Simulation summary

Crystal  System  Functional  Remark  Result
monolayer platinum disulfide stacked on monolayer tungsten disulfide  -  r²SCAN+rVV10 with HSE06 band edges  this method failed a lab check: barrier for holes  VBO (WS<sub>2</sub> relative to PtS<sub>2</sub>) 1.030 eV
a-Zr<sub>0.8</sub>La<sub>0.2</sub>O<sub>1.9</sub> gate dielectric on single-layer tungsten diselenide  -  dielectric-dependent PBE0  a learned potential made the glass; this method failed its lab check  calculated electronic band gap of the insulating layer 5.708 eV
junction between β-(Al<sub>0.75</sub>In<sub>0.25</sub>)<sub>2</sub>O<sub>3</sub> and β-Al<sub>0.75</sub>In<sub>0.5</sub>Ga<sub>0.75</sub>O<sub>3</sub> on a (−201) β-Ga<sub>2</sub>O<sub>3</sub> substrate  -  a dielectric-dependent hybrid + SOC  this method failed a lab check: barrier for holes  VBO (β-(Al0.75In0.25)2O3 relative to β-Al0.75In0.5Ga0.75O3) -0.340 eV
P in place of Si at the interface of NiSi2(001) on Si(001)  1.69×10¹⁴ per cm²  HSE06  an idealized interface; the same calculation in r2SCAN failed its lab check  energy on the substitutional site in the interior of Si relative to the main interface site 0.37 eV; E(Si site, 3rd atomic layer of Si) − E(main interface site) 0.00 eV; E(Si site, 1st atomic layer of Si) − E(main interface site) 0.12 eV; dopant energy on the Si sublattice deep inside NiSi<sub>2</sub>, relative to the primary interface site 0.62 eV
polar orthorhombic hafnia-structured hafnium oxide (110) covered by platinum(001)  -  r²SCAN+rVV10  -  metal–substrate distance 2.09 Å
rock salt-structured tantalum nitride (110) covered by bismuth(0001)  -  r²SCAN+rVV10  -  metal–substrate distance 2.59 Å
monolayer Mo<sub>0.25</sub>W<sub>0.75</sub>S<sub>2</sub> stacked on monolayer tin monosulfide  -  r²SCAN+rVV10 with HSE06 band edges  -  CBO (Mo<sub>0.25</sub>W<sub>0.75</sub>S<sub>2</sub> relative to SnS) -0.856 eV
Pm-3m CuAu3(110) on Pbam Bi2Al4O9(010)  -  r²SCAN+rVV10  this method failed a lab check: work of separation  work per unit area to separate the interface into two free surfaces 0.57 J m⁻²
aluminum antimonide (100)/InGaAs<sub>2</sub>(100) [zincblende (110)]  -  r²SCAN+rVV10 with HSE06 band edges  -  VBO (AlSb relative to InGaAs<sub>2</sub>) 0.22 eV; CBO (AlSb relative to InGaAs<sub>2</sub>) 1.21 eV
strontium zinc oxide (001)/bismuth oxide (010)  -  r²SCAN+rVV10 with HSE06 band edges  -  VBO (SrZnO<sub>2</sub> relative to Bi<sub>2</sub>O<sub>3</sub>) -0.43 eV
tungsten disilicide (001)/Cu<sub>2</sub>MgSiS<sub>4</sub>(110) Schottky contact  -  r²SCAN+rVV10 with HSE06 band edges  this method failed a lab check: a barrier's change between two metals on one substrate  n-type Schottky barrier height 1.34 eV; p-type Schottky barrier height 1.77 eV
R-3 MgTiO3(0001) on P42/mnm MnO2(101)  -  r²SCAN+rVV10  -  work per unit area to separate the interface into two free surfaces 0.91 J m⁻²; shortest nearest-neighbor distance across the interface 2.03 Å; interface dipole Δ 0.03 eV
P4/mbm Nb3Si2(110) on P4/mmm TiAlN2(001) [rock salt (100)]  -  r²SCAN+rVV10  -  work per unit area to separate the interface into two free surfaces 2.94 J m⁻²; shortest nearest-neighbor distance across the interface 2.27 Å; junction contact potential 2.89 eV
rutile-structured titanium dioxide (101) covered by CuAu(101)  -  r²SCAN+rVV10 with HSE06 band edges  -  n-type Schottky barrier height 0.51 eV
Ge_Si at the GaP/Si(001) heterointerface  areal density 1.69 × 10¹⁴ cm⁻²  r2SCAN  -  energy on the substitutional site in the interior of Si relative to the main interface site 0.04 eV; relative energy (Si site in the 7th atomic layer of Si vs. main interface site) 0.04 eV; E(Si site, 3rd atomic layer of Si) − E(main interface site) 0.04 eV; energy at the substitutional site in the second Si atomic layer relative to the main interface site 0.00 eV; E(Si site, 1st atomic layer of Si) − E(main interface site) 0.19 eV
lead fluoride (111) covered by palladium(001)  -  r²SCAN+rVV10 with HSE06 band edges  -  n-type Schottky barrier height 2.84 eV